{"formula": "O/GaAs(110) with 17.7 O atoms nm⁻² adsorbed on the originally clean surface", "case": "reaction H2O(g) → O(surface) + H2(g), lateral cell area of 1.35 nm²", "xc": "(RPA+rSE)@PBEsol//r2SCAN+rVV10", "remark": "r2SCAN+rVV10 missed its lab check on metals; a rebuilt layer, which a real surface needn't reach", "mean reaction energy (from zero up to this coverage) [eV]": -0.32}
{"formula": "initially bare α-Al2O3(1-102), after replacing 0.8 O per nm² by 2 Br each", "case": "reaction O(surface) + 2 HBr(g) → 2 Br(surface) + H2O(g), 1.22 nm² cell", "xc": "r2SCAN+rVV10", "remark": "not checked against measurements", "mean reaction energy (from zero up to this coverage) [eV]": -1.14}
{"formula": "H adsorbed on clean Rh(100), coverage 20.9 nm⁻²", "case": "reaction 1/2 H2(g) → H(surface), lateral cell area of 1.15 nm²", "xc": "r2SCAN+rVV10", "remark": "this method missed its lab check; its electronic state is in doubt; r2SCAN+rVV10's magnetism here may be an artefact", "mean reaction energy (from zero up to this coverage) [eV]": -0.55, "mean reaction energy (from 13.9 per nm² up to this coverage) [eV]": -0.42}
{"formula": "rearranged form of bare C54-TiSi2(001), after adsorbing 0.6 N per nm²", "case": "reaction NH3(g) → N(surface) + 3/2 H2(g), lateral cell area of 1.57 nm²", "xc": "r2SCAN+rVV10", "remark": "not checked against measurements; a rebuilt layer, which a real surface needn't reach", "mean reaction energy (from zero up to this coverage) [eV]": -0.77}
{"formula": "NH2/H-terminated GaN(10-10) (NH2 on every top Ga, H on every top N) with 4.1 NH2 nm⁻² exchanged for Cl", "case": "reaction NH2(surface) + HCl(g) → Cl(surface) + NH3(g), lateral cell area of 0.99 nm²", "xc": "RPBE//r2SCAN+rVV10", "remark": "not checked against measurements", "mean reaction energy (from zero up to this coverage) [eV]": -1.00, "mean reaction energy (from 2.0 per nm² up to this coverage) [eV]": -0.91}
{"formula": "O adsorbed on clean Ag(111), coverage 20.8 nm⁻²", "case": "reaction O(g) → O(surface), lateral cell area of 0.86 nm²", "xc": "RPBE//r2SCAN+rVV10", "remark": "r2SCAN+rVV10 missed its lab check; a rebuilt layer, which a real surface needn't reach; the slab may be too thin", "mean reaction energy (from zero up to this coverage) [eV]": -2.86}
{"formula": "Ge(111) whose top Ge atoms each carry one H, after 7.2 O per nm² have adsorbed", "case": "reaction O(g) → O(surface), lateral cell area of 1.25 nm²", "xc": "HSE06//r2SCAN+rVV10", "remark": "r2SCAN+rVV10 missed its lab check on metals", "mean reaction energy (from zero up to this coverage) [eV]": -5.21}
{"formula": "HF-dosed β-Si3N4(10-10) with 4.5 nm⁻² NH2 and 4.5 nm⁻² NH, at HF coverage 3.0 nm⁻²", "case": "reaction HF(g) → HF(surface, split or whole), lateral cell area of 1.32 nm²", "xc": "RPBE//r2SCAN+rVV10", "remark": "not checked against measurements", "mean reaction energy (from zero up to this coverage) [eV]": -1.25, "mean reaction energy (from 1.5 per nm² up to this coverage) [eV]": -1.22}
{"formula": "O-adsorbed diamond(100) (θ = 7.9 O/nm², clean starting surface: 2×1, symmetric dimers)", "case": "reaction H2O(g) → O(surface) + H2(g), lateral cell area of 1.01 nm²", "xc": "RPBE//r2SCAN+rVV10", "remark": "r2SCAN+rVV10 missed its lab check on metals; a rebuilt layer, which a real surface needn't reach; r2SCAN+rVV10's magnetism here may be an artefact", "mean reaction energy (from zero up to this coverage) [eV]": -0.17}
{"formula": "initially bare Pd(111), after adsorbing 7.6 O per nm²", "case": "reaction O(g) → O(surface), 0.79 nm² cell", "xc": "rev-vdW-DF2//r2SCAN+rVV10", "remark": "r2SCAN+rVV10 missed its lab check; a rebuilt layer, which a real surface needn't reach; its electronic state is in doubt; r2SCAN+rVV10's magnetism here may be an artefact", "mean reaction energy (from zero up to this coverage) [eV]": -4.15}
{"formula": "initially bare (100) surface of NbN after replacing 2.6 N per nm² with 3 Cl each", "case": "reaction N(surface) + 3/2 Cl2(g) → 3 Cl(surface) + 1/2 N2(g), lateral cell area of 0.78 nm²", "xc": "rev-vdW-DF2//r2SCAN+rVV10", "remark": "not checked against measurements", "mean reaction energy (from zero up to this coverage) [eV]": -4.93}
{"formula": "N adsorbed on clean Mo(211), coverage 8.3 nm⁻²", "case": "reaction N(g) → N(surface), lateral cell area of 0.97 nm²", "xc": "r2SCAN+rVV10", "remark": "this method missed its lab check; a rebuilt layer, which a real surface needn't reach; r2SCAN+rVV10's magnetism here may be an artefact", "mean reaction energy (from zero up to this coverage) [eV]": -6.50}
{"formula": "F adsorbed on clean Ru(10-10), coverage 1.1 nm⁻²", "case": "reaction HF(g) → F(surface) + 1/2 H2(g), lateral cell area of 0.92 nm²", "xc": "RPBE//r2SCAN+rVV10", "remark": "r2SCAN+rVV10 missed its lab check; r2SCAN+rVV10's magnetism here may be an artefact", "mean reaction energy (from zero up to this coverage) [eV]": -0.38}
{"formula": "initially bare bixbyite Y2O3(111), after replacing 0.5 O per nm² by 2 Br each", "case": "reaction O(surface) + 2 HBr(g) → 2 Br(surface) + H2O(g), 1.94 nm² cell", "xc": "rev-vdW-DF2//r2SCAN+rVV10", "remark": "not checked against measurements", "mean reaction energy (from zero up to this coverage) [eV]": -3.60}
{"formula": "F-substituted OH/Si(111) (one OH atop each outermost Si, 5.2 OH per nm² replaced)", "case": "reaction OH(surface) + 1/2 F2(g) → F(surface) + 1/2 O2(g) + 1/2 H2(g), lateral cell area of 1.15 nm²", "xc": "r2SCAN+rVV10", "remark": "this method missed its lab check on metals", "mean reaction energy (from zero up to this coverage) [eV]": -0.65}